First-principles data

DD-r²SCAN run on monoclinic HfO2 (P21/c), N on O's site next to Sc on Hf's site, in its lowest form at each charge (remark: the supercell may bias an open shell's anisotropy; not checked against measurements) finished: strain derivative of the defect formation energy, dE_f/dε, for biaxial tension in the (001) plane, q = +1, EF at the VBM = -30 meV/%, formation energy change per unit tensile strain under [100] uniaxial stress, q = +1, EF at the valence band maximum = -26 meV/%